NiSi (Pnma), sulfur at an interstitial site, most stable site, S takes a site of Ni and pushes that atom out, S next to 2 Ni and 4 Si, host Ni displaced off the lattice sites, S taken from S2 gas
functional: r2SCAN+rVV10 on rescaled r2SCAN geometries
remark: not checked against measurements
solution energy (without zero-point energy): 2.81 eV
solution energy (with zero-point energy from r2SCAN): 2.84 eV

methylated silica glass (SiCOH) with three Si atoms for every two methyl groups (simulation cell Si₂₇C₁₈O₄₅H₅₄), one Ar atom, most stable site in a single supercell, center 2.9 Å from the nearest unperturbed host atom, shortest guest–host distance d(Ar–H) = 3.01 Å
functional: r2SCAN+rVV10
remark: not checked against measurements; the glass is a bond-switching model
solution energy (from the free gas, negative if bound): -0.18 eV
zero-point correction to the solution energy: 0.01 eV

TiN (Fm-3m), Na on Ti's site, rich limits set by the pure elements or spontaneous vacancies, ignoring other compounds
functional: PBEsol on r2SCAN geometries
remark: not checked against measurements
solution energy (Ti-rich, Na from bulk Na): 2.36 eV
solution energy (N-rich, Na from bulk Na): -0.18 eV

amorphous Si2N2O, one N2 molecule, at one cell's lowest site, centred 2.62 Å from the nearest atom of the undisturbed glass, closest contact N to N 2.71 Å
functional: r2SCAN+rVV10
remark: not checked against measurements; a learned potential made the glass; for the intact gas, which may also react with the glass
solution energy (from the free gas, negative if bound): 0.24 eV
zero-point correction to the solution energy: 0.05 eV